PBEsol+D3 run on triclinic In4Al2P2As3Sb (space group P1) finished: average electron effective mass = 0.07 m_e
PBE+D3(BJ) run on Ga4Te3S (space group P3m1), neutral S vacancy, 32-atom cell, from the pure elements finished: ΔEf = 3.38 eV